Crystal	Symmetry	Case	Method	Remark	Calculated band gap [eV]	measured
KN3	No. 123	-	DFT-r2SCAN	-	4.1	-
CaPdGeSi2	I4mm	-	DFT-HSE06	-	0.0	-
fcc Al	-	under uniaxial strain of -3.6% in the [111] direction, other dimensions fixed	DFT-r2SCAN	-	0.0	unstrained Al (Fm-3m): band gap 0 eV (a metal, no gap)
Ca2AuAg	Fm-3m	-	HSEsol	-	0.0	-
Ta4GeSn3	No. 8	-	DFT-PBEsol	-	0.0	-
Sc4InGaN6	No. 10	-	LMBJ	-	1.9	-
V4In2CO	No. 164	-	HISS	-	0.0	-
MgHg4STe4	Imm2	-1% uniaxial strain along [001]	DFT-HSE06	-	0.3	-
Mn2As	P4/nmm	-	DFT-HSE06	-	0.0	-
Cd2ZnSeSTe	No. 44	-	DFT-PBEsol	-	0.5	-
ZnCd3SSe2Te	No. 8	uniaxial [010] strain of +3%	HSE03	-	1.3	-
KZnSb	F-43m	-	r²SCAN+D3(BJ)	-	0.0	-
ZnGeAsSb	No. 9	-	DFT-r2SCAN	-	0.3	-
TiMo2Ga	No. 123	-	DFT-HSE06	-	0.0	-
Rb2AuH5	I4mm	+1.2% biaxial strain in the (001) plane	GW (G₀W₀@r²SCAN)	-	3.8	-
Ga3InAsSb2P	Pm	-	HSEsol	doubtful: the cell isn't fully relaxed	0.7	-
Ti2MoGa2	C2/m	-	DFT-r2SCAN	-	0.0	-
Sn2PbGeSe2Te2	No. 6	+0.8% (001) biaxial strain	rVV10	-	0.4	-
B5As2Sb3	Imm2	-	evGW0@PBEsol	-	1.2	-
Ga2AlPTe3	No. 8	-	DFT-HSE06	-	0.8	-
La2Sc	Cmcm	-	DFT (LDA)	-	0.0	-
ScInN2	No. 115	uniaxial [001] strain of +1.5%	rSCAN	-	1.6	-
Ni2B	No. 194	-	DFT-HSE06	-	0.0	Ni2B (I4/mcm): band gap 0 eV (metallic, no gap)
Mg2CoZn2Cd	No. 12	-	DFT (LDA)	-	0.0	-